Simulation summary

Formula, Symmetry, System, Theory, Remark, Result
amorphous In-Ga-Zn oxide (In:Ga:Zn = 1:1:4), -, "O atom (bonded to 4 Zn; 3.06 Å from the defect) at an O vacancy holding one H (charge +1; as H on metal; the missing O was bonded to 1 In and 2 Zn; nearest metals Zn at 1.8 Å, In at 2.0 Å, Zn at 3.0 Å, Zn at 3.1 Å and Ga at 3.1 Å)", r2SCAN, "not checked against measurements; a learned potential made the glass; without the cell's charged background, about 0.2 eV higher per unit of positive charge; with the core hole its sign may differ", initial-state O 1s core-level shift (CLS) from the mean O binding energy in the defect-free film 0.02 eV; defect-induced initial-state shift in the O 1s binding energy of the same atom 0.12 eV
hafnium mononitride (HfN), Fm-3m, "cleavage on the (110) plane, hafnium and nitrogen in the top layer of each fracture surface, split between planes spaced 1.60 Å apart", r2SCAN, r2SCAN probably overstates the clean faces' magnetism, largest local moment μ_max for a cleavage gap opened by 1.9 Å without relaxation 0.29 μB; largest local moment μ_max for a cleavage gap opened by 2.6 Å without relaxation 0.40 μB; largest local moment μ_max for a cleavage gap opened by 3.6 Å without relaxation 0.48 μB; largest site magnetic moment with the two halves moved rigidly far apart 0.52 μB
"OH/H-terminated Si(100)-(2×1) (one of each per dimer, all OH on the same side of the dimer row)", -, "surface Si atom (bonded to H and 3 Si; 2.9 Å below the adsorbate-free surface's top heavy atom) beside reacted H2O2 (split into 2 × OH (on Si)), surface coverage 0.85 nm⁻²", r²SCAN+rVV10, other products may be lower, bond distance R(Si–H) 1.47 Å; shortest Si–Si bond 2.33 Å; upper end of the Si–Si bond-length range 2.34 Å
perovskite SrTiO3 with 1 Hf for Ti in 4 formula units, -, "(001) film at +3% biaxial strain, space group P2, pseudocubic axes a ≤ b", LDA, not checked against measurements; for one orientation of the dopants; its symmetry isn't settled; omits the quantum motion that keeps real SrTiO3 non-polar; includes local shifts around the defects, average Ti polar off-centering along a 0.130 Å; avg. Ti polar shift ∥ b 0.130 Å; average polar displacement of Ti along c 0.000 Å
"silanol-terminated SiO2(101) in the α-cristobalite structure, αOH = 4.9 OH/nm² (single silanols only)", -, "reaction O-WF5* + Si2H6 → O-WHF4* + SiH2(SiH3)F (ligand swap with a co-reactant; following O-H* + WF6 → O-WF5* + HF; the grafted W is bonded to one O of the surface), lateral cell area of 1.63 nm²", transition-state theory on r²SCAN+rVV10, not checked against measurements, log10 of the rate coefficient in s⁻¹ for crossing the barrier out of the adsorbed state at 300 °C 1.9; log10 of the rate coefficient in s⁻¹ for crossing the barrier out of the adsorbed state at 400 °C 3.3
polar orthorhombic (Pca21) ZrO2 with Ba on 3.12% of the cation sites and compensating vacancies on 1.56% of the O sites, -, "(001) film at -3% biaxial strain, one quasi-random Zr31BaO63 cell, lowest unconstrained path found for polarization reversal in 32 formula units", r2SCAN, not checked against measurements; the path passes a structure below both polar states, polarisation switching barrier 22.2 meV per formula unit
wurtzite AlN, P63mc, "P on N's site, charge +1, 1 unpaired electron, no free-carrier scattering, 1e20 defects/cm³", PBEsol (partly with r²SCAN force constants) + T-matrix and Boltzmann transport, the same calculation in r2SCAN missed its lab check on dopants that give free carriers; the defect's scattering is probably a little low; leaves out scattering by the defect's spin or reorientation; sensitive to a small gap between the defect's levels, average inverse relaxation time for phonon-defect scattering at 2 THz 9.6 ns⁻¹; average inverse relaxation time for phonon-defect scattering at 3 THz 110 ns⁻¹; average inverse relaxation time for phonon-defect scattering at 4 THz 260 ns⁻¹; average inverse relaxation time for phonon-defect scattering at 6 THz 180 ns⁻¹; average inverse relaxation time for phonon-defect scattering at 8 THz 160 ns⁻¹; average inverse relaxation time for phonon-defect scattering at 12 THz 130 ns⁻¹
copper (Cu), Fm-3m, "large monolayer island on the (100) surface, unreconstructed, Wulff construction at 0 K using steps along [010] and [011]", RPBE on rescaled PBEsol geometries, the same calculation in r2SCAN+rVV10 missed its lab check, "maximum-to-minimum width ratio of the island 1.36; total length of steps along [010], normalized to the island perimeter 5 %; total length of steps along [011], normalized to the island perimeter 95 %"
Al on S's site in free-standing monolayer 1T-SnS2, -, -, HSE06, the same atoms are lower as another defect; such values missed their lab check, trap level Et − Ev (0/−) 2.31 eV; trap depth Ec − Et (0/−) 0.21 eV; vacuum-referenced (0/-1) charge transition level -5.13 eV; trap level Et − Ev (−/2−) 3.00 eV; trap depth Ec − Et (−/2−) -0.47 eV; vacuum-referenced (-1/-2) charge transition level -4.44 eV
bcc-Mo(110)/H/bcc-Mo(110) with an interfacial H areal density of 12.5 nm⁻², -, "sequence from the lowest layer up, close-packed atomic rows parallel to each other", r2SCAN, an idealized interface, "q_Bader(H), interlayer average -0.44 e; nearest-neighbor H-Mo distance (shortest) 1.83 Å"
amorphous phase of In-Ga-Zn-O with 1:3:6 cation stoichiometry, -, "Ga atom (neighbours O at 1.79, 1.86, 1.88 and 1.88 Å; nearest metal Zn at 2.83 Å; 2.54 Å from the defect) at interstitial H (charge 0; as H on metal; nearest metals Ga at 1.8 Å, Ga at 2.5 Å, Zn at 2.7 Å, Zn at 3.1 Å and Zn at 3.3 Å)", HSE06 on r²SCAN geometries, a learned potential made the glass; this method's Ga and In couplings were 30 to 70% too small in two measured radicals; the isotropic part lacks core polarization; this form is never the stable one in HSE06, isotropic component of the ⁶⁹Ga hyperfine coupling tensor -40.1 MHz; ⁶⁹Ga principal HFCC (smallest in magnitude) -38.8 MHz; intermediate-magnitude principal component of the gallium-69 hyperfine interaction -40.2 MHz; gallium-69 principal hyperfine parameter A of largest magnitude -41.3 MHz
amorphous Ta2O5 with 4.7 OH groups per square nanometer and surface-bound MoCl4 and Cl from MoCl5 dissociation (one surface oxygen atom abstracted by the molybdenum atom in the relaxed product), -, "reaction MoOCl4* + H2 → MoHOCl3* + HCl, 1.27 nm² slab cell, gas phase at 10 Pa", transition-state theory on rev-vdW-DF2//r²SCAN+rVV10, not checked against measurements; one patch of a glass that a learned potential made; the precursor's own reaction is doubtful; the reference surface relaxed to a lower form; the slab has a lower form, "activation energy for reaction out of the adsorbed state from the Arrhenius equation at 250 °C 1.15 eV; log10 of the first-order rate constant for reaction of the adsorbed species, in s⁻¹, at 250 °C -1.0; log10 of the reverse rate constant in s⁻¹ at 250 °C 9.4; −kB d ln k_des/d(1/T) of the gaseous product at 250 °C 0.37 eV; base-10 logarithm of the product desorption rate constant in s⁻¹ at 250 °C 11.6; log10 of the reactive sticking coefficient at 250 °C -13.8"
free-standing θ-Al2O3(100) slab (C2/m) with 6 cation layers, -, "2×1 slab supercell, top and bottom each binding 5 H2O per 33 Å² cell, (hkl) in the 11.8 × 2.9 × 5.6 Å setting", r²SCAN on r²SCAN+rVV10 geometries, not checked against measurements; some molecules are loosely bound and turn easily; sensitive to the arrangement of H, absolute difference in E_vac between the top and bottom surfaces 0.03 eV
aqueous cleavage of the Si-H bond of Si(BH3⁻)(SiH3)(OH)-H (a cluster model of silicon with boron) by OH⁻, -, "plus 3 explicit H2O, etchant conc. 1 M, proceeding associatively", ωB97M-V/SMD//B3LYP-D4, this method missed its lab check; continuum solvation is poor at so high a charge, relative electronic energy of the product complex (separated reactants set to zero) -94.3 kJ mol⁻¹
cyclo[C(CH2CH3)(SiH2)CHCHCHCH]* on Si-terminated CoSi2(111), -, -, r²SCAN+rVV10//rev-vdW-DF2, the same calculation in rev-vdW-DF2 missed its lab check, "energy of formation from CH4(g), SiH4(g) and H2(g) 6.46 eV"
clean (0001) surface of ruthenium in comparison with amorphous HfO2 bearing 6.7 OH per square nanometer, -, "initial uptake of tetrakis(tert-butoxo)hafnium after the inhibitor acetylacetone (enol) (100 Pa; a full layer wherever it stays), precursor gas at 10 Pa", transition-state theory on r²SCAN+rVV10 (no better than guessing on published processes), "this method missed its lab check on sticking probabilities; first steps on ideal surfaces, not a film's selectivity; one patch of a glass that a learned potential made; the limits are for a further step that takes 1 s or no time; this approach missed its lab check on selectivity; uptake on HfO2 may be too low", "lower bound on log10 of the ratio of uptake rates, Ru(0001) to HfO2, at 150 °C 29.9; lower bound on log10 of the ratio of uptake rates, Ru(0001) to HfO2, at 250 °C 25.0; lower bound on log10 of the ratio of uptake rates, Ru(0001) to HfO2, at 350 °C 21.6; orders of magnitude by which uptake on Ru(0001) is faster than on HfO2 at 150 °C, upper limit 37.8; orders of magnitude by which uptake on Ru(0001) is faster than on HfO2 at 250 °C, upper limit 31.4; orders of magnitude by which uptake on Ru(0001) is faster than on HfO2 at 350 °C, upper limit 27.0"
Σ13 (510)[001] symmetric tilt grain boundary in diamond-cubic C, -, -, r2SCAN, not checked against measurements; a lower structure may exist, work of separation relative to the crystal's relaxed free surfaces 6.83 J m-2
AlCl2F on Al-terminated gamma-TiAl(110), -, -, optB88-vdW//rev-vdW-DF2, the same calculation in rev-vdW-DF2 missed its lab check on binding energies, "ΔG of adsorption at 200 °C and a pressure of 10 Pa, harmonic adsorbate model -0.81 eV; ΔG of adsorption at 300 °C and a pressure of 10 Pa, harmonic adsorbate model -0.54 eV; ΔG of adsorption at 400 °C and a pressure of 10 Pa, harmonic adsorbate model -0.29 eV"
gaseous GaBr3(PMe3), -, name: tribromo(trimethylphosphine)gallium, ωB97M-V//ωB97X-D3(BJ), -, Br 4p character of the orbital vacated on vertical ionization 59 %; P 3p character of the orbital vacated on vertical ionization 25 %; C 2p character of the orbital vacated on vertical ionization 5 %; P 3s character of the orbital vacated on vertical ionization 4 %; root-mean-square radius of the orbital emptied on vertical ionisation 2.6 Å
interstitial H in amorphous In-Zn oxide (In:Zn = 1:3), -, 153-atom sample no. 1, HSE06 (relaxed in HSE06) + transition-state theory with r²SCAN prefactors, "a learned potential made the glass; the activation energy is too high, to judge by measurements", lg(D / cm² s⁻¹) at 100 °C for q = +1 -16.7; lg(D / cm² s⁻¹) at 200 °C for q = +1 -13.4; lg(D / cm² s⁻¹) at 300 °C for q = +1 -11.3; lg(D / cm² s⁻¹) at 400 °C for q = +1 -9.9
Ruddlesden-Popper Ba3Ti2O7, -, "(001) film at +2% biaxial strain, space group Fmm2", r²SCAN+rVV10, not checked against measurements, mean bond distance around Ba 2.817 Å; shortest nearest-neighbour bond length at Ba sites 2.712 Å; effective coordination number (ECN) of barium 9.7; maximum Ba displacement from the ideal position 0.12 Å; mean bond distance around Ti 1.948 Å; shortest nearest-neighbour bond length at Ti sites 1.873 Å
otherwise H-covered 4H-SiC(000-1), -, "reaction SiH2Cl* + H* → SiH2* + HCl(g) (elimination from an adsorbed fragment; the group's Cl leaves with the other site's H, and its Si atom bonds to that site) at two neighbouring top atoms (C-SiH2Cl and C-H), 0.98 nm² cell", RPBE//r²SCAN+rVV10, not checked against measurements, "energy of reaction including desorption of the gaseous product 2.27 eV; reaction energy (to the adsorbed products, before desorption) 2.34 eV; desorption energy of the gas-phase product -0.07 eV"
amorphous phase of In-Ga-Zn-O with 2:1:2 cation stoichiometry, -, "In atom (bonded to 5 O at 2.09 to 2.16 Å), pristine, quenched model 1", HSE06 on r²SCAN geometries, "such values missed their lab check, which had only other elements; a learned potential made the glass; the sign means little, as η is near 1", ¹¹⁵In quadrupolar coupling constant C_Q -170 MHz
SiH2Cl2 adsorbed on Si-terminated Mo3Si(110), -, -, detailed balance with unit sticking on rev-vdW-DF2, "this method missed its lab check on binding energies; some starts fell apart, so it may be short-lived", log10 of the rate constant for desorption in s⁻¹ at 200 °C 0.8; log10 of the rate constant for desorption in s⁻¹ at 300 °C 3.6; log10 of the rate constant for desorption in s⁻¹ at 400 °C 5.5